Calculated properties

Compound, Symmetry, System, Theory, Remark, Result
PdO₂F, "C222₁, No. 20", -3% isotropic strain within the (010) plane, DFT-HSE06, -, electronic density of states near the Fermi level (within about 0.2 eV) 0.316 states/eV per atom
RhNi₆Au, "P4/mmm, No. 123", -, optPBE-vdW, -, electronic density of states near the Fermi level (within about 0.2 eV) 1.495 states/eV per atom; DOS spin polarization near EF -54.84 %; highest spin magnetic moment among all atomic sites 0.766 μB
TiCo₂IrSi₅, "P3m1, No. 156", -, DFT-PBEsol, -, electronic density of states near the Fermi level (within about 0.2 eV) 0.541 states/eV per atom
Mg₃La₃Pt₂Zn, "P6̄2m, No. 189", -, DFT-PBEsol, -, electronic density of states near the Fermi level (within about 0.2 eV) 0.640 states/eV per atom
FeCoNi₂, "I4/mmm, No. 139", "+2.4% (001) biaxial strain, out-of-plane dimension fixed", DFT-r2SCAN, -, electronic density of states near the Fermi level (within about 0.2 eV) 0.626 states/eV per atom; mean carrier speed at the Fermi energy 4.087 10⁵ m/s; DOS spin polarization near EF -55.23 %; highest spin magnetic moment among all atomic sites 3.044 μB; E_strained − E_unstrained 16.54 meV per atom; mean in-plane normal stress in the tension-positive convention 9.681 GPa
V₅Cr₃, "P4/mmm, No. 123", -1% axial strain in the [110] direction, DFT-PBEsol, -, electronic density of states near the Fermi level (within about 0.2 eV) 1.124 states/eV per atom; E_strained − E_unstrained 0.327 meV per atom; longitudinal stress in uniaxial tension (+) or compression (−) -0.724 GPa
In₄SSeTe₄, "Cm, No. 8", -, MS1, -, electronic density of states near the Fermi level (within about 0.2 eV) 0.147 states/eV per atom
RuCo₃GeSi₃, "R3, No. 146", -3% isotropic strain within the (0001) plane, DFT-PBEsol, -, electronic density of states near the Fermi level (within about 0.2 eV) 0.582 states/eV per atom; DOS spin polarization near EF -21.29 %; highest spin magnetic moment among all atomic sites 0.248 μB; E_strained − E_unstrained 26.13 meV per atom; mean in-plane normal stress in the tension-positive convention -12.52 GPa
ZrCoGe₂, "P4/nmm, No. 129", -, DFT-r2SCAN, -, electronic density of states near the Fermi level (within about 0.2 eV) 0.444 states/eV per atom; G_Hill 87.22 GPa; E_VRH 216.1 GPa; elastic stiffness constant C11 243.8 GPa; elastic stiffness constant C12 90.05 GPa; elastic stiffness constant C13 97.51 GPa
FeAlSi₂, "Cmcm, No. 63", +4.5% axial strain in the [001] direction, vdW-DF3-opt2, -, electronic density of states near the Fermi level (within about 0.2 eV) 0.383 states/eV per atom
Au₂Ag₃, "R3̄m, No. 166", -, DFT-PBEsol, -, electronic density of states near the Fermi level (within about 0.2 eV) 0.268 states/eV per atom
TaRhCo₂, "P4/mmm, No. 123", -3% isotropic strain within the (100) plane, DFT (LDA), -, electronic density of states near the Fermi level (within about 0.2 eV) 0.915 states/eV per atom; mean carrier speed at the Fermi energy 2.984 10⁵ m/s
MgZr₃Ir₂NiIn₂, "Amm2, No. 38", -, DFT-r2SCAN, -, electronic density of states near the Fermi level (within about 0.2 eV) 0.591 states/eV per atom
Ni2In, Cmcm, "+3% uniaxial strain along [100], other dimensions held", DFT-r2SCAN, -, electronic density of states near the Fermi level (within about 0.2 eV) 0.716 states/eV per atom; E_strained − E_unstrained 6.017 meV per atom; longitudinal stress in uniaxial tension (+) or compression (−) 4.930 GPa
VW₂Se₆, "P3̄1m, No. 162", -, DFT-r2SCAN, doubtful, electronic density of states near the Fermi level (within about 0.2 eV) 0.336 states/eV per atom
Cd2ScPd3, P4/mmm, on the lattice of Mg2ScPd3, vdW-DF-C09, -, electronic density of states near the Fermi level (within about 0.2 eV) 0.392 states/eV per atom